formula	symmetry	system	theory	remark	VBM depth below vacuum [eV]	experimental value
trigonal TlGeSbBr6(11-20) slab	P312, no. 149	14.3 Å thick film	HISS	-	6.92	-
LaBrI2	P21/m	(001) surface, 22.5 Å film	HSEsol+SOC	-	6.85	-
alpha-cuprous aluminum tetrabromide(1 0 1) slab	-	10.0 Å thick film	HSE12	-	7.32	-
monoclinic La2Se3 (dilanthanum triselenide)	P21/m, no. 11	(1 0 0)-oriented surface, 8.2 Å thick film	OFR2	-	5.21	-
AlSb	P42/mnm	(100) surface, 11.2 Å film	r²SCAN	-	5.22	AlSb (phase not stated): ionisation energy 5.22 eV (photothreshold)
ZrSnSe4	Cmc21	sheet, 2 layers	rVV10	-	5.07	-
AsSeCl	P63mc	sheet, 1 layer	r²SCAN+D3(BJ)	doubtful	7.04	-
orthorhombic lithium calcium arsenide (LiCaAs)	Pnma, no. 62	(0 0 1)-oriented surface, 11.8 Å thick film	HISS	-	3.03	-
tetragonal In2AlPSb2(1 0 0) slab	I-4m2, no. 119	8.8 Å thick film	HISS+SOC	-	5.25	-
orthorhombic bismuth indium sulfide (BiInS3)	Pnma, no. 62	(0 0 1)-oriented surface, 13.0 Å thick film	HSE	-	6.49	-
Mo2SSeTe2	-	neutral Te-site vacancy (site 2 of 2) in a sheet, 36-atom supercell	r²SCAN+D3(BJ)	doubtful	5.35	-
monoclinic Cu2HgGeS3Te(0 1 0) slab	Cm, no. 8	7.9 Å thick film	rev-vdW-DF2	-	5.63	-
orthorhombic barium calcium cadmium antimonide (BaCaCdSb2)	Cmc21, no. 36	(1 0 0)-oriented surface, 7.1 Å thick film	HSE	-	3.95	-
ordered HfS0.5Se1.5	-	Te dopant on a Se site (site 1 of 3) in a sheet, on 1 of 18 sublattice sites	r²SCAN	-	5.92	-
WMoS2Te2	-	Se dopant on a S site (next to 1 Mo and 2 W) in a sheet, on 1 of 12 sublattice sites	MS-B86bl	doubtful	4.37	-
monoclinic Ge3SSeTe(0 1 0) slab	Cm, no. 8	7.9 Å thick film	GGA-PBEsol	-	4.83	-
CaV3O8	C2/m	(110) surface, 4.7 Å film	HSE	-	7.98	-
orthorhombic InAlPAs(1 0 0) slab	Pmn21, no. 31	8.2 Å thick film	WC	-	5.41	-
ZrS2 (zirconium disulphide)	-	Se dopant on a S site in a sheet, 5.56% Se doping	HSE	-	7.04	-
monoclinic thallium copper hafnium selenide (Tl2Cu2HfSe4)	C2/m, no. 12	(0 1 0)-oriented surface, 5.8 Å thick film	HSE	-	4.90	-
calcium manganese iodide (Ca2MnI6)	-	Te dopant on an I site in a sheet, on 1 of 24 sublattice sites	HSEsol	-	6.60	-
trigonal Ga3N2P(10-10) slab	P31m, no. 157	10.2 Å thick film	GAM	-	5.61	-
tetragonal MgB2S4(1 0 0) slab	I4/m, no. 87	13.5 Å thick film	GGA-PBEsol	-	6.11	-
rhombohedral TaS2H	R3m, no. 160	atomically thin sheet, layer count 2	rev-vdW-DF2	-	6.45	-